DFT results

Task: estimate the DFT-PBEsol result for spinel Sn3N4 in Fd-3m, #227.
Answer: lowest optical phonon at the zone centre (negative if imaginary) 99.93 cm⁻¹, mean lattice thermal conductivity at 300 K 39.96 W/(m K) and mean lattice thermal conductivity at 300 K with a single isotope of each element 42.52 W/(m K)

Q: What does r²SCAN+D3(BJ) give for Ti2Te5S in Pm?
A: The calculated band gap is 0.00 eV.

Q: What does DFT-PBEsol give for rhombohedral Sr2Pt3Ge in R-3m, #166?
A: The density is 11.85 g/cm³, the mean distance to the nearest neighbour is 2.824 Å, the lattice constant a is 5.639 Å, the lattice constant c is 12.72 Å and the mean distance from the Pt site to its 12 nearest neighbours is 2.982 Å.

Task: estimate the r²SCAN+D4 result for orthorhombic CsAuZnTe2 in Cmme, #67.
Answer: formation energy -0.68 eV per atom